DFT results

Q: What does HSE06+D3 give for WMo2S2Se4 (Cm)?
A: The shortest distance from Se to its first shell of neighbours is 2.499 Å and the longest distance from Se to its first shell of neighbours is 2.520 Å.

Task: estimate the r²SCAN+rVV10 result for PtSnSe3 (C2/m).
Answer: shortest distance from Se to its first shell of neighbours 2.459 Å and longest distance from Se to its first shell of neighbours 2.585 Å

Q: What does DFT-PBEsol give for Cu2GeSe3 (Cc)?
A: The shortest distance from Se to its first shell of neighbours is 2.371 Å and the longest distance from Se to its first shell of neighbours is 2.506 Å.

Task: estimate the r²SCAN+D3(BJ) result for HfSnSe2Te2 (Pm).
Answer: shortest distance from Se to its first shell of neighbours 2.587 Å and longest distance from Se to its first shell of neighbours 2.885 Å

Task: estimate the HSE06+D3 result for In2Ga4Te5Se (Cm).
Answer: shortest distance from Se to its first shell of neighbours 2.447 Å and longest distance from Se to its first shell of neighbours 2.660 Å

Q: What does DFT-HSE06 give for Mn6S4SeTe (Cm) (remark: not the ground state)?
A: The shortest distance from Se to its first shell of neighbours is 2.573 Å and the longest distance from Se to its first shell of neighbours is 2.594 Å.

Task: estimate the r²SCAN+rVV10 result for PbBi2Te2Se2 (P2/m).
Answer: shortest distance from Se to its first shell of neighbours 2.849 Å and longest distance from Se to its first shell of neighbours 3.264 Å

Task: estimate the HSE06+D3 result for HfSe3 (P2_1/m).
Answer: shortest distance from Se to its first shell of neighbours 2.343 Å and longest distance from Se to its first shell of neighbours 2.856 Å

Task: estimate the DFT-HSE06 result for Cu2CdGeSe2Te2 (C2).
Answer: shortest distance from Se to its first shell of neighbours 2.406 Å and longest distance from Se to its first shell of neighbours 2.683 Å

Task: estimate the DFT-r2SCAN result for La8Pd2Se2S3O (C2/m).
Answer: shortest distance from Se to its first shell of neighbours 3.001 Å and longest distance from Se to its first shell of neighbours 3.183 Å